Computed values

Task: estimate the HSE06 result for electrons trapped by the film itself in amorphous silicon-nitrogen-oxygen (36.4 at.% Si, 18.2 at.% N and 45.5 at.% O) (averaged over sites) (remark: this method failed its lab check in oxides; a learned potential made the glass; HSE06 spreads holes too much in silica).
Answer: defect U_eff, charge state -1 -0.46 eV